{"compound": "SnZnSi2O7", "space_group": "No. 15", "system": "substitutional Al on the Zn site (Al(Zn)), 1 in 4", "method": "r2SCAN+rVV10", "net μ_spin per cell [μB]": 1, "largest on-site spin moment [μB]": 0.214}
{"compound": "sodalite-type tetracalcium trialuminate", "system": "substitutional Na on the Al site (Na(Al)), 1 in 12", "method": "r²SCAN", "net μ_spin per cell [μB]": 2, "largest on-site spin moment [μB]": 0.379}